Calculated properties

L10 NiPt (P4/mmm) by MACE-MPA-0 (machine-learned potential) → E − E(P2) -35.91 meV atom⁻¹
tetragonal ZrSiO4 (P-4m2) by GGA-PBEsol → harmonic mean of the directional hole effective masses 1.888 mₑ